Computed values

1. Zr₂In₉ (space group P3̄, No. 147), neutral indium vacancy defect (VIn) (11-fold site), simulation box of 33 atoms: r2SCAN density of states within about 0.4 eV of the Fermi level 0.384 states/eV per atom
2. CaMgNiGe2 (space group I-4m2), neutral Ni vacancy, 25-atom cell: r2SCAN density of states within about 0.4 eV of the Fermi level 0.410 states/eV per atom
3. Gd4RhIn (space group F-43m), Ge substituting for In, 1 in 4: PBEsol density of states within about 0.4 eV of the Fermi level 1.533 states/eV per atom, spin polarisation near the Fermi level -39.94 %, net spin moment of the cell 115.7 μB, largest spin moment on one atom 7.160 μB
4. Ir₂Pt (space group I4/mmm, No. 139), palladium-for-platinum substitution (PdPt), 1 out of 9: HSE06 density of states within about 0.4 eV of the Fermi level 0.888 states/eV per atom
5. Y₁₈AgPd₁₁Cu₆ (space group P31m, No. 157): r2SCAN density of states within about 0.4 eV of the Fermi level 0.630 states/eV per atom
6. Sc₇As₂Te₂ (space group Imm2, No. 44), neutral tellurium self-interstitial (Teᵢ), simulation box of 33 atoms: TM (remark: doubtful: the average over energy may be far from the value at the Fermi level itself, and can even change the other way) density of states within about 0.4 eV of the Fermi level 0.853 states/eV per atom
7. HfZr₅N₆ (space group P6̄m2, No. 187), neutral zirconium on the hafnium site (ZrHf), simulation box of 48 atoms: N12 density of states within about 0.4 eV of the Fermi level 0.262 states/eV per atom
8. ZrNi₄Ga (space group F4̄3m, No. 216): r2SCAN density of states within about 0.4 eV of the Fermi level 0.792 states/eV per atom
9. ordered Rh₇Si₀.₅Ge₀.₅ (space group Fmm2, No. 42): PBEsol density of states within about 0.4 eV of the Fermi level 1.272 states/eV per atom, energy of mixing from Rh7Ge and Rh7Si in the Pmm2 structure -0.376 meV/atom
10. W₃ReS₂Se₆ (space group Pm, No. 6): optB88-vdW (remark: doubtful: the cell's symmetry or starting geometry may have kept it from a lower structure) density of states within about 0.4 eV of the Fermi level 0.205 states/eV per atom
11. LiCu₃ (space group Pm3̄m, No. 221): r2SCAN density of states within about 0.4 eV of the Fermi level 0.285 states/eV per atom
12. Hf₂Ta₄C₅ (space group C2/m, No. 12), silicon-for-carbon substitution (SiC) (next to 6 Hf), 1 out of 15: r2SCAN density of states within about 0.4 eV of the Fermi level 0.312 states/eV per atom
13. La₂RhAgBi₄ (space group P4̄m2, No. 115), neutral bismuth vacancy defect (VBi) (site 1 of 3), simulation box of 32 atoms: r2SCAN density of states within about 0.4 eV of the Fermi level 0.602 states/eV per atom
14. MgZr₂N (space group R3m, No. 160), neutral magnesium vacancy defect (VMg), simulation box of 28 atoms: HSE06 density of states within about 0.4 eV of the Fermi level 0.511 states/eV per atom
15. HfZrAsP (space group P63mc): mTASK density of states within about 0.4 eV of the Fermi level 0.237 states/eV per atom
16. Sr2Au4AgSn3 (space group P-4m2), neutral Au vacancy (site 2 of 3), 30-atom cell: PBEsol density of states within about 0.4 eV of the Fermi level 0.421 states/eV per atom
17. IrNi₇ (space group Fm3̄m, No. 225), zinc-for-nickel substitution (ZnNi) (next to 2 Ir and 10 Ni), 1 out of 28: r2SCAN density of states within about 0.4 eV of the Fermi level 1.140 states/eV per atom, spin polarisation near the Fermi level -55.32 %, net spin moment of the cell 20.95 μB, largest spin moment on one atom 0.874 μB
18. AgCu₂SbTe₄ (space group I4̄2m, No. 121): MS0 density of states within about 0.4 eV of the Fermi level 0.298 states/eV per atom
19. WRh6Sn (space group P4/mmm), Mo substituting for W, 1 in 4: r2SCAN density of states within about 0.4 eV of the Fermi level 0.637 states/eV per atom
20. Cu14ZnGe (space group Amm2): r2SCAN density of states within about 0.4 eV of the Fermi level 0.295 states/eV per atom
21. Mg₂La₃Pt₂AuIn (space group Amm2, No. 38), neutral lanthanum self-interstitial (Laᵢ), simulation box of 36 atoms: WC density of states within about 0.4 eV of the Fermi level 0.659 states/eV per atom
22. Ti₂CSb (space group R3̄m, No. 166), neutral oxygen interstitial (Oᵢ), simulation box of 28 atoms: PBEsol+U density of states within about 0.4 eV of the Fermi level 0.673 states/eV per atom
23. La₂Pt₃AgGe₄ (space group C222, No. 21): r2SCAN density of states within about 0.4 eV of the Fermi level 0.431 states/eV per atom
24. ordered Ta₀.₅Nb₀.₅W₂ (space group P3̄m1, No. 164), zirconium-for-tantalum substitution (ZrTa), 1 out of 6: BEEF-vdW density of states within about 0.4 eV of the Fermi level 0.557 states/eV per atom